Simulation summary

DFT (PBEsol) predicts that the W_{Am} defect in RbAmCO₅ (P6₃/mmc) (sublattice concentration 1/6) has a lattice parameter a of 5.035 Å, a c lattice constant of 11.11 Å, a mean dopant-site bond length (CN = 2) of 1.799 Å and a ΔV_atom/V_atom of 1.300 %.
r2SCAN meta-GGA gives a neutral Fe-on-Ta antisite in TaMoFe4 (F-43m) (24-atom cell) an electronic density of states near the Fermi level (within about 0.4 eV) of 0.784 states/eV per atom, a spin polarization P close to the Fermi level of 12.17 %, a total spin moment per cell of 43.15 μ_B and a largest on-site spin moment of 3.167 μ_B.
r2SCAN meta-GGA gives ordered GaSb₀.₅As₀.₅ (Cm) an E_mix (ref. GaAs and GaSb, both P63mc) of 35.27 meV/atom.
r2SCAN meta-GGA predicts that Ru substituting for Fe in L12 Ni3Fe (Pm-3m) (1 in 8) has a lattice parameter a of 3.526 Å, a mean dopant-site bond length (CN = 12) of 2.515 Å and a ΔV_atom/V_atom of 1.002 %.
OFR2 predicts that a neutral Mg vacancy (site 1 of 2) in Mg3Pd12Ag (P4/mmm) (32-atom cell, from the pure elements) (remark: doubtful: it includes the strain energy of another functional's geometry) has a defect formation energy of 3.3 eV.
DFT-LDA predicts that ordered In₀.₅Ga₀.₅S (C2/c) (remark: doubtful: it includes the strain energy of another functional's geometry) has an E_form of -0.6 eV atom⁻¹.
HSEsol predicts that the (101) facet of NbAu₄ (I4/mmm) (8.6 Å thick) (remark: doubtful: it includes the strain energy of another functional's geometry) has a surface energy of 1.7 J/m2.
r2SCAN meta-GGA gives a (100) slab of CePd₂Si₂ (thickness of about 8 Å, with substitution of the outermost Ce by La) an electronic density of states near the Fermi level (within about 0.2 eV) of 0.694 states/eV per atom, a spin polarization P close to the Fermi level of 17.41 % and a largest on-site spin moment of 0.771 μ_B.
DFT-LDA gives the Pb_{Ga} defect in In₂GaAlAs₄ (I4̄2m) (sublattice concentration 1/5) a calculated electronic gap between occupied and empty levels of 0.000 eV.
HSE06 hybrid DFT gives Cl substituting for O (site 2 of 7) in Mg4Zn3O7 (Imm2) (14.3% Cl) a calculated widest DOS gap near the Fermi level E_F of 0.466 eV and a calculated electronic gap between occupied and empty levels of 0.000 eV.
DFT-LDA gives Al substituting for Zn in PbZn3S4 (P-43m) (1 in 12) (remark: doubtful: it includes the strain energy of another functional's geometry) a ΔE_sub of 0.3 eV.
r²SCAN+D3(BJ) gives the (111) facet of bcc vanadium (16.2 Å thick) an electronic density of states near the Fermi level (within about 0.2 eV) of 1.610 states/eV per atom.